Computed values

amorphous InGaZnO4 (cooled at 3 K/ps), In atom (bonded to 5 O and 1 H; to 6 O without the defect; 1.89 Å from the defect) at an O vacancy holding one H (charge +1; as H on metal; the missing O was bonded to 2 In, 1 Ga and 1 Zn; nearest metals In at 2.1 Å, Zn at 2.2 Å, Ga at 2.2 Å, In at 2.8 Å and Ga at 3.3 Å) by HSE06 on r2SCAN geometries (remark: such values missed their lab check, which had only other elements; a learned potential made the glass; includes a lasting rearrangement of the glass) => ¹¹⁵In quadrupolar coupling constant C_Q 122 MHz